Computed values

Within PBEsol+U, MgCdZn4O6 (Cm, no. 8) (remark: doubtful: it includes the strain energy of another functional's geometry) is found to have a formation energy referenced to the Cmc21 phases of MgZn2O3 and CdZn2O3 of 9.579 meV per atom.